Crystal; Symmetry; Case; Functional; Remark; Binding energy of the solute–vacancy pair (positive values mean binding) [eV]
NbN (niobium nitride); P-6m2; Mn diffusion via vacancies, on N's site, paired with a vacancy of N; RPBE on r²SCAN geometries; not checked against measurements; 0.58
TaN (tantalum nitride); P-62m; Mg diffusion via vacancies, on Ta's site, paired with a vacancy of Ta; optB86b-vdW on r²SCAN geometries; "not checked against measurements; may not be converged with the cell's size"; -0.44